DFT results

r2SCANh run on orthorhombic ZnGeN2 (space group Pna21), no spin finished: formation energy = -0.35 eV/atom